low-density amorphous structure of InGaZnO4 at 4.75 grams per cubic centimetre, Ga atom (bonded to 4 O; 3.24 Å from the defect) at an O vacancy (charge 0; the missing O was bonded to 3 In; nearest metals In at 1.8 Å, In at 1.9 Å, In at 2.3 Å, Ga at 3.2 Å and Zn at 3.6 Å)
functional: LAK on r2SCAN geometries
remark: such values missed their lab check; a learned potential made the glass
⁷¹Ga quadrupole coupling constant (C_Q): 18.6 MHz